RPBE//rev-vdW-DF2 run on Mo(CH2CHCHCH2)3 on CO-precovered Mo(110) (9.1 CO/nm²), 1.75 nm² cell (remark: the same calculation in rev-vdW-DF2 missed its lab check on clean surfaces; the program warned about an electronic state; includes a transfer of charge that depends on the cell, and is probably overstated; an adsorbed state may be short-lived; it binds differently on the clean surface) finished: change in adsorption energy relative to the clean surface (positive = weaker binding) = 3.11 eV